When FePtSc₂ [No. 225] (double counting: fixed, bands: pbesol, kelvin: 600) is calculated with PBEsol+DMFT at 600 K with a fixed double counting, the magnetic ions' share of the states at the poorer edge of the gap by DMFT, taken as 0 if there is no gap or a wide band sets it is 0.00 %.